DFT results

wurtzite gallium mononitride (space group P63mc), boron replacing gallium complexed with lithium replacing gallium, charge -1, spin 1/2, about C1 symmetry, nucleus: Li with 3 N at 1.95 to 1.96 Å, part of the defect, 2.56 Å from the atom with the most spin; DFT-HSE06; principal ⁷Li hyperfine value (smallest in size): 0.09 MHz; principal ⁷Li hyperfine value (middle in size): -6.36 MHz; principal ⁷Li hyperfine value (largest in size): -6.46 MHz